First-principles data

[HSE06 hybrid DFT] an Al vacancy near the interface of pseudomorphic Al0.25Ga0.75N on GaN(0001), 4.2 Å into the Al0.25Ga0.75N from interface 1, the Ga face, (0001), of GaN against Al0.25Ga0.75N, at a site bonded to 4 N (remark: one site in one model; the defect moves or rebonds away from this site): total spin magnetization in charge state +4 = 1 μB, d(N–N), shortest across the vacancy in the +4 charge state = 1.26 Å, highest Hirshfeld atomic spin density, on N, q = +4 = 0.76 μB
[PBEsol ΔSCF on r2SCAN+rVV10 geometries] clean W(110), surface W atom (bonded to 10 W, and to O of the adsorbate; 0.1 Å above the adsorbate-free surface's top heavy atom) beside intact adsorbed H2O2, adsorbed at an areal density of 0.88/nm² (remark: its lab check passed, but had no case like this; at best metastable, as a reacted form is lower): W 4f7/2 binding energy (referenced to the Fermi level, calibrated to one measured line) = 31.40 eV, binding energy offset of the tungsten 4f7/2 photoemission peak from the substrate's own peak = 0.01 eV
[HISS] monoclinic HfO2 (P21/c), W on Hf's site next to a vacancy of Hf, net spin 1 μB at charge +1 and 0 μB at charge 0, in a metastable form at charge 0 (remark: one charge is never the lowest (negative U); such barriers missed their lab check, and real ones can be far lower): classical thermal barrier for electron capture from the 1D configuration-coordinate model, starting charge state +1 = 1.12 eV, Marcus barrier for conduction-band electron capture by the +1 charge state = 0.94 eV
[r2SCAN+rVV10] TiN/o-Hf₀.₅Zr₀.₅O₂/TiN stack in short circuit ((001)-oriented Pca2_1 film, Ti-terminated (111) electrodes), 8 cation planes thick, ordered alloy, rock-salt TiN strained to fit the film, abrupt single-domain model, polarization counted from cubic fluorite, with Hf in place of all the outermost cations at its top interface, polarized away from the top interface, planes counted from the interface that the polarization points away from (remark: not checked against measurements; the film became distorted at an interface): layer-projected DOS at the Fermi energy, cation layer 7 = 0.069 per eV per cation, layer-projected DOS at the Fermi energy, cation layer 8 = 0.34 per eV per cation